Computed values

crystal  symmetry  case  method  remark  mode-averaged phonon-defect scattering rate at ν = 2 THz [ns⁻¹]  mode-averaged phonon-defect scattering rate at ν = 3 THz [ns⁻¹]  mode-averaged phonon-defect scattering rate at ν = 4 THz [ns⁻¹]  mode-averaged phonon-defect scattering rate at ν = 6 THz [ns⁻¹]  mode-averaged phonon-defect scattering rate at ν = 8 THz [ns⁻¹]  mode-averaged phonon-defect scattering rate at ν = 12 THz [ns⁻¹]
3C-SiC  F-43m  V on C's site, charge +3, V relaxed off the site, like an interstitial beside a vacancy, no free-carrier scattering, 1e20 defects/cm³  r²SCAN + T-matrix and Boltzmann transport  this method missed its lab check on dopants that give free carriers; the defect's scattering is probably a little low  0.80  6.6  88  150  250  210